Simulation summary

Al4CuPt (R-3m, rhombohedral) by GGA-PBEsol => average DOS within approximately ±0.4 eV of the Fermi level 0.345 states/eV per atom
CuIn5Se8 (F-43m, cubic) by r²SCAN (remark: doubtful: the average over energy may be far from the value at the Fermi level itself, and can even change the other way) => average DOS within approximately ±0.4 eV of the Fermi level 0.277 states/eV per atom
Bi4P4Te3S3 (P2/m) by GGA-PBEsol => average DOS within approximately ±0.4 eV of the Fermi level 0.401 states/eV per atom
C2Ta3W (P3m1, trigonal), neutral carbon-site vacancy (next to 3 Ta and 3 W), supercell size: 24 atoms by SCAN => average DOS within approximately ±0.4 eV of the Fermi level 0.461 states/eV per atom
HfSi4TiZr2 (Pm, monoclinic) by GGA-PBEsol => average DOS within approximately ±0.4 eV of the Fermi level 0.334 states/eV per atom, Voigt–Reuss–Hill shear modulus 100.1 GPa, modulus of elasticity (Hill average) 246.8 GPa, Poisson's ratio (Voigt–Reuss–Hill average) 0.233
Ti2InC (P63/mmc), neutral Ti vacancy, 32-atom cell by GGA-PBEsol => average DOS within approximately ±0.4 eV of the Fermi level 0.505 states/eV per atom
HfTe4Ti (C2/m, monoclinic) by r2SCAN+rVV10 => average DOS within approximately ±0.4 eV of the Fermi level 0.342 states/eV per atom
N2NbV (Pmm2, orthorhombic), tantalum replacing vanadium, substitution level 1/8 by GGA-PBE => average DOS within approximately ±0.4 eV of the Fermi level 0.176 states/eV per atom
Al3Ir2Mn3 (P-6m2, hexagonal) by optB88-vdW => average DOS within approximately ±0.4 eV of the Fermi level 0.554 states/eV per atom, maximum local spin moment 3.276 μB
AuCuSn2 (P3m1), Pb substituting for Sn (site 3 of 6), 16.7% Pb by GGA-PBEsol => average DOS within approximately ±0.4 eV of the Fermi level 0.335 states/eV per atom
LiMg14Zr (Amm2, orthorhombic) by r²SCAN => average DOS within approximately ±0.4 eV of the Fermi level 0.451 states/eV per atom
Ge3Sn (P3m1, trigonal) by SCAN => average DOS within approximately ±0.4 eV of the Fermi level 0.098 states/eV per atom
Mg6CuSb (Amm2) by GGA-PBEsol => average DOS within approximately ±0.4 eV of the Fermi level 0.350 states/eV per atom
Ga5P2Bi3 (Imm2), Si substituting for Ga (next to 4 Bi), 10% Si by LDA => average DOS within approximately ±0.4 eV of the Fermi level 0.175 states/eV per atom
Hf2Ti3Y2Zr (Fmm2, orthorhombic) by AM05 => average DOS within approximately ±0.4 eV of the Fermi level 1.238 states/eV per atom, mixing enthalpy with respect to Pmm2 YHfZr2 and Pmm2 YHfTi2 -12.49 meV per atom
IrPtSi2 (Pmn21, orthorhombic), (100)-oriented surface, 5.3 Å thick film by GGA-PBEsol => average DOS within approximately ±0.4 eV of the Fermi level 0.428 states/eV per atom